Calculated properties

| crystal | symmetry | system | theory | remark | work function [eV] |
|---|---|---|---|---|---|
| MnRhCoSi | F-43m, no. 216 | (110) slab, 4.1 Å thick film | HSE06 | doubtful | 4.37 |
| Ru<sub>4</sub>Ni | Immm, no. 71 | (001) slab, 6.5 Å thick film | r²SCAN+rVV10 | - | 4.34 |
| PdCuAsO | P4/nmm, no. 129 | (100) slab, 5.8 Å thick film | PBEsol | - | 5.04 |
| Sr<sub>2</sub>Pt<sub>2</sub>In | C2/c, no. 15 | (100) slab, 5.0 Å thick film | r2SCAN | - | 2.61 |
| TiMnSb | P4/nmm | (100) surface, 6.1 Å film | PBEsol | doubtful | 4.03 |
| platinum silicide | - | film with its surfaces parallel to the (100) planes, roughly 8 Å in thickness, outermost Si sites occupied by Ge | LDA | - | 5.06 |
| CaLaCo<sub>4</sub>Ge<sub>4</sub> | P4/mmm, no. 123 | (101) slab, 14.8 Å thick film | PBEsol | - | 4.40 |
| TiPtAu | P4/nmm, no. 129 | (100) slab, 10.1 Å thick film | r²SCAN+rVV10 | - | 4.39 |